Calculated properties

Sc2Zn3Ga2 (C2/m); r²SCAN; Fermi-level DOS projected onto Sc 3d orbitals (per eV per Sc atom): 0.82; Fermi-level DOS projected onto Zn 3d orbitals (per eV per Zn atom): 0.012; Fermi-level DOS projected onto Ga 4s orbitals (per eV per Ga atom): 0.017; Fermi-level DOS projected onto Ga 4p orbitals (per eV per Ga atom): 0.27
Zn2Ir4TiGe (P4/mmm, No. 123); r²SCAN; Fermi-level DOS projected onto Ti 3d orbitals (per eV per Ti atom): 0.23; Fermi-level DOS projected onto Ir 5d orbitals (per eV per Ir atom): 0.35; Fermi-level DOS projected onto Zn 3d orbitals (per eV per Zn atom): 0.004; Fermi-level DOS projected onto Ge 4s orbitals (per eV per Ge atom): 0.083; Fermi-level DOS projected onto Ge 4p orbitals (per eV per Ge atom): 0.083